Simulation summary

When tungsten(VI) sulfide (WS₃) (space group P4/mbm) is calculated with PET-OMat-S (machine-learned potential) (remark: doubtful: it relaxed to a cell whose proportions differ from the given one's by over 8%), the energy relative to the P6/mmm structure is -189.7 meV/atom.